Calculated properties

Formula  Space group  Case  Method  Remark  Result
alpha-quartz SiO2  P3221  Hf on Si's site next to interstitial H, in its lowest form at each charge  DFT-HSE06  not checked against measurements  lowest diagonal component of the elastic dipole tensor in its principal axes, for charge state +1 and a Fermi level at the valence band edge (positive if it swells the crystal) -0.9 eV; elastic dipole P_mid (intermediate eigenvalue, positive for outward expansion of the crystal), charge +1, E_F = VBM 4.5 eV; maximum eigenvalue of the elastic dipole tensor P_ij for q = +1 and E_F = E_VBM (positive = expansive) 8.3 eV
m-hafnia  -  Ta–Sr complex (TaHf–SrHf), most favourable atomic arrangement for each defect charge  DD-r²SCAN  its two charges lie on unlike sites or axes; not checked against measurements  (−/0) charge transition level above the VBM 1.39 eV; d(E_T − E_V)/dp, 0/-1 level 7 meV/GPa; pressure coefficient of E_C − ε(0/-1) 1 meV/GPa
pyridine adsorbed on AlN(0001), with OH on three in four of the top Al atoms and H2O on the rest  -  coverage 1.00 per nm², intact  r²SCAN+rVV10  not checked against measurements; the slab has an unscreened polarization field; the surface is metastable, as it has a lower form  E_ads (negative for stable adsorption) -0.61 eV
amorphous La₂Si₂O₇ network  -  one H2O molecule, solute at rest in its lowest-energy site in one amorphous cell, centred 1.25 Å from the nearest atom of the solute-free host, minimum solute–host separation r(H–O) = 1.49 Å  r²SCAN+rVV10  a learned potential made the glass; bonds of the glass change; for the intact gas, which may also react with the glass; counted from a lower form of the glass  7th highest harmonic frequency of the guest (host atoms fixed) 370 cm-1; 8th highest harmonic frequency of the guest (host atoms fixed) 330 cm-1; 9th highest harmonic frequency of the guest (host atoms fixed) 240 cm-1
MoC (molybdenum monocarbide)  P6̄m2  Be diffusion via vacancies, substitutional on the Mo site, paired with V_Mo  PBEsol on r²SCAN geometries  the same calculation in r2SCAN missed its lab check  activation energy of diffusion at a fixed vacancy concentration 2.26 eV
α-quartz germania  P3₁21  substitutional B on the Ge site (BGe), spin magnetic moments of 1 and 0 μB in charge states 0 and -1, respectively  DFT-HSE06  such values missed their lab check  E_rel (q = 0, from the q = -1 geometry) 1.04 eV; E_rel (q = -1, from the q = 0 geometry) 2.29 eV
gas-phase oxidative addition Ir(acac)(cod) + SiH₂Cl₂ → Ir(SiH₂Cl)(acac)(cod)Cl  -  acac: acetylacetonate, cod: 1,5-cyclooctadiene  ωB97M-V//ωB97X-D3(BJ)  this method missed its lab check on activation energies  enthalpic barrier at 298 K from infinitely separated reactants along the singlet reaction path 34.7 kJ/mol
F_i near the a-Al₂O₃/a-InGaZnO₄ interface  -  host a-Al₂O₃, depth from interface 1: 0.2 Å, bonded neighbors: 2 Al at q = +1, 3 Al at q = -1  DFT-HSE06  one site in one model; this method missed its lab check  isotropic 17O hyperfine splitting constant of the atom bearing the most spin density, in the 0 charge state -77.1 MHz
α-aluminum oxide  R3̄c  substitutional Rh on the Al site (RhAl), charge +2, spin 1, about C1 symmetry, nucleus: Rh with 6 O at 1.84 to 1.98 Å, part of the defect and with the most spin  PBEsol on HSE06 geometries  transition-metal guests' couplings missed their lab check; the orbital term is left out, and may be large  isotropic hyperfine constant a_iso of rhodium-103 22.3 MHz; anisotropic ¹⁰³Rh hyperfine constant b (A∥ = a + 2b) -9.13 MHz
gas-phase ligand exchange YCp3 + AlH3 → YHCp2 + AlH2Cp  -  -  collision-limit rate theory on PBE0-D3(BJ)//ωB97X-D3(BJ)  not checked against measurements; no saddle was found, and the real rate may be far lower  log10 rate constant (upper bound, cm3 molecule-1 s-1, 100 °C, high-P limit) -18.1; log10 rate constant (upper bound, cm3 molecule-1 s-1, 200 °C, high-P limit) -15.4; log10 rate constant (upper bound, cm3 molecule-1 s-1, 300 °C, high-P limit) -13.6; log10 rate constant (upper bound, cm3 molecule-1 s-1, 400 °C, high-P limit) -12.4
a single Ni adatom on monolayer h-BN under 3% of biaxial tension  -  -  r²SCAN+rVV10  this method missed its lab check on barriers; the search for paths was incomplete; a saddle lies slightly off the traced path  adatom migration barrier for hopping in the most favorable direction 0.375 eV
amorphous InZnO_x (In/Zn = 1/3)  -  Zn atom (bonded to 4 O at 1.96 to 2.08 Å) (the higher in coupling of 2 such), pristine, quenched model 5  r²SCAN with semicore states  such values missed their lab check; a learned potential made the glass  ⁶⁷Zn quadrupole coupling constant (C_Q) 21.4 MHz
amorphous In-Ga-Zn oxide (In:Ga:Zn = 1:3:2)  -  O atom (bonded to 1 In and 2 Ga; 2.83 Å from the defect) at an O vacancy (charge +2; the missing O was bonded to 3 Ga and 1 Zn; nearest metals Ga at 2.1 Å, Ga at 2.3 Å, Ga at 2.3 Å, Zn at 2.4 Å and Ga at 3.0 Å)  DFT-r2SCAN  such values missed their lab check; a learned potential made the glass  ¹⁷O NMR quadrupolar coupling parameter C_Q 5.54 MHz; asymmetry parameter of the nuclear quadrupole interaction 0.23
thermal (plasma-free) ALD of Ir on Ir(100), Ir(CH₂CHCH₂)(CO)₃ + O₂ chemistry  -  doses: 10 Pa for 2 s then 100 Pa for 10 s, with 5 s purges  a mean-field microkinetic model on rev-vdW-DF2 (worse than guessing on published processes)  this model missed its lab check; the precursor already loosens a ligand as it lands; the model has no sink for the precursor's carbon, so any that stays limits growth; by-products leave only because the model's crowding weakens their binding; unlimited, CVD-like growth from an endless supply of gas, with solid C favoured  net Ir loading per cycle at T = 300 °C 7.1 atoms/nm²
H₂O on Ru/Si-terminated CsCl-type RuSi(110) precovered with 14.4 Si atoms per square nanometre  -  slab cell with a surface area of 0.97 nm²  rev-vdW-DF2  this method missed its lab check on clean surfaces  adsorption energy (negative values indicate binding) -0.20 eV
cubic indium(III) oxide  -  substitutional As on the O site (AsO), total magnetic moment 0 μB for q = +5 and 1 μB for q = +4, metastable configuration at q = +5  HISS  it has rearranged away from the named sites; one charge is never the lowest (negative U); an unsure charge correction; one vibration describes it poorly; the host also self-traps holes; from an extrapolated curve; such barriers missed their lab check, and real ones can be far lower  Marcus barrier for hole capture in charge state +4 0.00 eV